When Hf2CrMn3 [R-3m] is calculated with TASK, the density of electronic states g(E) within roughly 0.2 eV on either side of the Fermi level is 0.872 states/eV per atom, the degree of spin polarisation around E_F is -8.98 % and the max. atomic spin moment m_s is 3.381 μB.
When AuAl [P63/mmc] is calculated with DFT (r2SCAN), the density of electronic states g(E) within roughly 0.2 eV on either side of the Fermi level is 0.307 states/eV per atom, the average Fermi velocity is 11.78 10⁵ m/s, the directionally averaged bare plasma frequency is 8.110 eV, the unscreened plasma energy in the basal plane is 8.408 eV, the c-axis unscreened plasma energy is 7.478 eV and the product of resistivity and electron mean free path, averaged over directions is 9.469 10⁻¹⁶ Ω m².
When Al5Hf [Cmmm] (under uniaxial strain of +1% in the [001] direction) is calculated with DFT-PBEsol, the density of electronic states g(E) within roughly 0.2 eV on either side of the Fermi level is 0.539 states/eV per atom, the E_strained − E_unstrained is 0.444 meV atom⁻¹ and the applied uniaxial stress (σ > 0 for tension) is 0.738 GPa.
We ran SCAN on MgYSn2 [P4/mmm] (+1.5% shear strain between [001] and [110]) and found that its density of electronic states g(E) within roughly 0.2 eV on either side of the Fermi level is 0.435 states/eV per atom, its average Fermi velocity is 7.554 10⁵ m/s, its E_strained − E_unstrained is 0.551 meV atom⁻¹ and its shear stress σ_s is 0.472 GPa.
When AuInNi [Imma] (under uniaxial strain of +3% in the [010] direction) is calculated with OFR2, the density of electronic states g(E) within roughly 0.2 eV on either side of the Fermi level is 0.428 states/eV per atom, the E_strained − E_unstrained is 3.620 meV atom⁻¹ and the applied uniaxial stress (σ > 0 for tension) is 2.260 GPa.
When CrTi2 [Cmcm] (under uniaxial strain of +2.4% in the [010] direction) is calculated with DFT (LDA), the density of electronic states g(E) within roughly 0.2 eV on either side of the Fermi level is 1.542 states/eV per atom.
We ran r2SCAN+SOC on Au4Cu [I4/mmm] and found that its density of electronic states g(E) within roughly 0.2 eV on either side of the Fermi level is 0.268 states/eV per atom.
When AuCuSn [I4/mmm] is calculated with DFT-PBEsol, the density of electronic states g(E) within roughly 0.2 eV on either side of the Fermi level is 0.288 states/eV per atom.
When HfPtPdCu [I-4m2] (+2.4% biaxial strain in the (001) plane) is calculated with hybrid DFT (HSE06), the density of electronic states g(E) within roughly 0.2 eV on either side of the Fermi level is 0.324 states/eV per atom, the average Fermi velocity is 6.491 10⁵ m/s and the avg. in-plane stress (+ = tension) is 4.581 GPa.
We ran r2SCAN+D3(BJ)-ATM on Al2Hf2Mo3Ta [C2] (lattice fixed to that of TaNb2Mo3Al2) and found that its density of electronic states g(E) within roughly 0.2 eV on either side of the Fermi level is 0.967 states/eV per atom.
We ran optB88-vdW on HfSe2SnTe2 [C2/m] and found that its density of electronic states g(E) within roughly 0.2 eV on either side of the Fermi level is 0.505 states/eV per atom.
When Ag5Sr [F-43m] (at 0.5 GPa) is calculated with WC (remark: doubtful), the density of electronic states g(E) within roughly 0.2 eV on either side of the Fermi level is 0.480 states/eV per atom.
When F6PdRu [R-3] (under biaxial strain of -0.5% in the (0001) plane) is calculated with DFT-PBEsol (remark: doubtful: two programs disagree under PBEsol), the density of electronic states g(E) within roughly 0.2 eV on either side of the Fermi level is 0.751 states/eV per atom.
We ran HLE17 on fluorite-type CoSi2 (applied [110]–[001] shear of +4.5%) and found that its density of electronic states g(E) within roughly 0.2 eV on either side of the Fermi level is 0.345 states/eV per atom and its average Fermi velocity is 7.492 10⁵ m/s.
When YZrNi4Al2 [P-6m2] is calculated with SG4, the density of electronic states g(E) within roughly 0.2 eV on either side of the Fermi level is 0.720 states/eV per atom.
When Ni4W [I4/mmm] (lattice fixed to that of WRh4) is calculated with DFT (LDA), the density of electronic states g(E) within roughly 0.2 eV on either side of the Fermi level is 1.699 states/eV per atom, the degree of spin polarisation around E_F is -48.26 % and the max. atomic spin moment m_s is 0.534 μB.